DFT results

[CCSD(T)//ωB97X-D3(BJ)] the gas-phase dissociative ionization e⁻ + Hf(NH2)(NMe2) → Hf(NMe2)⁺ + NH2 + 2 e⁻ (remark: not checked against measurements; spin-contaminated): thermochemical threshold energy at 0 K = 10.40 eV
[ωB97M-V//ωB97X-D3(BJ)] the gas-phase dissociative electron attachment e⁻ + SiH2F → SiH2 + F⁻ (remark: not checked against measurements): thermochemical threshold energy at 0 K = 1.92 eV
[B2GP-PLYP-D3(BJ)//ωB97X-D3(BJ)] dissociative ionization of gaseous ReO3Br into ReO3 + Br⁺ + 2 e⁻ by electron impact (remark: not checked against measurements): thermochemical threshold energy at 0 K = 15.50 eV
[PBE0-D3(BJ)//ωB97X-D3(BJ)] the gas-phase dissociative electron attachment e⁻ + TaS → Ta + S⁻ (remark: not checked against measurements; includes a large, rough spin-orbit shift; a ground state's spin is unsure; an atom's spin-orbit lowering may be too small): thermochemical threshold energy at 0 K = 3.37 eV
[ωB97M-V//ωB97X-D3(BJ)] gas-phase dissociative ionization e⁻ + C6H5Br → C6H4Br⁺ (SMILES Brc1[c]cccc1) + H + 2 e⁻, parent molecule: bromobenzene: thermochemical threshold energy at 0 K = 13.30 eV
[B2GP-PLYP-D3(BJ)//ωB97X-D3(BJ)] gas-phase dissociative ionization e⁻ + AsH2(NEt2) → AsH(NEt2) + H⁺ + 2 e⁻ (remark: not checked against measurements): thermochemical threshold energy at 0 K = 16.28 eV
[ωB97M-V//ωB97X-D3(BJ)] gas-phase dissociative electron attachment e⁻ + GaMe2(O2CH) → GaMe(O2CH)⁻ + CH3 (remark: not checked against measurements): thermochemical threshold energy at 0 K = 1.68 eV
[PBE0-D3(BJ)//ωB97X-D3(BJ)] SiF2(NiPr2)⁻ formation by electron attachment to gas-phase SiF3(NiPr2) with loss of a neutral fluorine atom (remark: not checked against measurements): thermochemical threshold energy at 0 K = 5.12 eV
[CCSD(T)//ωB97X-D3(BJ)] the gas-phase dissociative ionization e⁻ + MoHF → MoH⁺ + F + 2 e⁻ (remark: not checked against measurements): thermochemical threshold energy at 0 K = 12.66 eV
[r2SCAN-D4//ωB97X-D3(BJ)] gas-phase ion-pair formation e⁻ + AlMe3(CO) → AlMe3⁻ + CO⁺ + e⁻ (remark: not checked against measurements): thermochemical threshold energy at 0 K = 14.15 eV
[CCSD(T)//ωB97X-D3(BJ)] the gas-phase dissociative electron attachment e⁻ + SnH3(NMe2) → SnH2(NMe2) + H⁻ (remark: not checked against measurements): thermochemical threshold energy at 0 K = 2.30 eV
[r2SCAN-D4//ωB97X-D3(BJ)] the gas-phase dissociative electron attachment e⁻ + tBuCOOH → CH3C(CH2)(CH3)C(O)OH⁻ (rearranged) + H, parent molecule: pivalic acid (remark: not checked against measurements): thermochemical threshold energy at 0 K = 1.22 eV
[PBE0-D3(BJ)//ωB97X-D3(BJ)] gas-phase ion-pair formation e⁻ + AlH(OMe) → Al(OMe)⁺ + H⁻ + e⁻ (remark: not checked against measurements): thermochemical threshold energy at 0 K = 9.56 eV
[r2SCAN-D4//ωB97X-D3(BJ)] gas-phase dissociative electron attachment e⁻ + Ta(NtBu)(OH) → Ta(NtBu)⁻ + OH (remark: not checked against measurements): thermochemical threshold energy at 0 K = 4.64 eV
[PBE0-D3(BJ)//ωB97X-D3(BJ)] dissociative ionization of gaseous OsOCl into OsO + Cl⁺ + 2 e⁻ by electron impact (remark: not checked against measurements; a ground state's spin is unsure; lacks the spin-orbit correction): thermochemical threshold energy at 0 K = 17.44 eV
[PBE0-D3(BJ)//ωB97X-D3(BJ)] MoCl3⁻ formation by electron attachment to gas-phase MoCl4 with loss of a neutral chlorine atom (remark: not checked against measurements): thermochemical threshold energy at 0 K = 1.03 eV
[B2GP-PLYP-D3(BJ)//ωB97X-D3(BJ)] gas-phase dissociative electron attachment e⁻ + SnMe(OH)2 → SnMe(OH) + OH⁻ (remark: not checked against measurements): thermochemical threshold energy at 0 K = 0.63 eV
[PBE0-D3(BJ)//ωB97X-D3(BJ)] dissociative ionization of gaseous C5F10O into (CF3)2CFC(O)CF2 + F⁺ + 2 e⁻ by electron impact, parent molecule: perfluoro(3-methyl-2-butanone): thermochemical threshold energy at 0 K = 21.97 eV
[ωB97M-V//ωB97X-D3(BJ)] gas-phase dissociative ionization e⁻ + GeH3Et → GeH3 + C2H5⁺ + 2 e⁻ (remark: not checked against measurements): thermochemical threshold energy at 0 K = 11.13 eV
[PBE0-D3(BJ)//ωB97X-D3(BJ)] gas-phase dissociative ionization e⁻ + Sc(OMe) → Sc⁺ + OCH3 + 2 e⁻ (remark: not checked against measurements): thermochemical threshold energy at 0 K = 10.71 eV
[ωB97M-V//ωB97X-D3(BJ)] dissociative ionization of gaseous SOF4 into SF4 + O⁺ + 2 e⁻ by electron impact (remark: not checked against measurements): thermochemical threshold energy at 0 K = 17.38 eV
[PBE0-D3(BJ)//ωB97X-D3(BJ)] the gas-phase ion-pair formation e⁻ + ZrCl3(OMe) → ZrCl3⁻ + OCH3⁺ (rearranged) + e⁻ (remark: not checked against measurements; a ground state's spin is unsure): thermochemical threshold energy at 0 K = 10.90 eV
[CCSD(T)//ωB97X-D3(BJ)] reaction Rh(OH)2(g) + e⁻ → Rh(OH)(g) + OH⁻(g) (remark: not checked against measurements): thermochemical threshold energy at 0 K = 1.61 eV
[B2GP-PLYP-D3(BJ)//ωB97X-D3(BJ)] gas-phase dissociative electron attachment e⁻ + SiH3(NEtMe) → SiH3⁻ + NEtMe (remark: not checked against measurements): thermochemical threshold energy at 0 K = 2.52 eV
[r2SCAN-D4//ωB97X-D3(BJ)] gas-phase dissociative electron attachment e⁻ + ZrCl4(NHMe2) → ZrCl3(NHMe2) + Cl⁻ (remark: not checked against measurements): thermochemical threshold energy at 0 K = 1.19 eV
[r2SCAN-D4//ωB97X-D3(BJ)] reaction Hf(SiH3)Cl3(g) + e⁻ → HfCl3(g) + SiH3⁻(g) (remark: not checked against measurements): thermochemical threshold energy at 0 K = 1.23 eV
[ωB97M-V//ωB97X-D3(BJ)] gas-phase dissociative electron attachment e⁻ + Hnacnac → CH3NHCCHC(CH3)NCH3⁻ + CH3, parent molecule: N,N'-dimethyl-2,4-pentanediimine (enamine) (remark: not checked against measurements): thermochemical threshold energy at 0 K = 2.98 eV
[B2GP-PLYP-D3(BJ)//ωB97X-D3(BJ)] dissociative electron ionisation of an isolated P(SH)3 molecule into P(SH)2⁺, neutral SH and 2 outgoing electrons (remark: not checked against measurements): thermochemical threshold energy at 0 K = 9.87 eV
[B2GP-PLYP-D3(BJ)//ωB97X-D3(BJ)] dissociative ionization of gaseous SiCl2Br into SiCl2 + Br⁺ + 2 e⁻ by electron impact (remark: not checked against measurements): thermochemical threshold energy at 0 K = 13.84 eV
[PBE0-D3(BJ)//ωB97X-D3(BJ)] gas-phase dissociative electron attachment e⁻ + iPr-amd → (CH3)2CHNCNCH(CH3)2⁻ + CH3, parent molecule: the neutral radical of the N,N'-diisopropylacetamidinato ligand (remark: not checked against measurements): thermochemical threshold energy at 0 K = 1.50 eV
[r2SCAN-D4//ωB97X-D3(BJ)] gas-phase dissociative electron attachment e⁻ + HfCl(NMe2)3 → HfCl(NMe2)2 + NMe2⁻ (remark: not checked against measurements): thermochemical threshold energy at 0 K = 3.56 eV
[ωB97M-V//ωB97X-D3(BJ)] gas-phase dissociative ionization e⁻ + SnMe2Cl2 → SnMeCl2 + CH3⁺ + 2 e⁻ (remark: not checked against measurements): thermochemical threshold energy at 0 K = 12.65 eV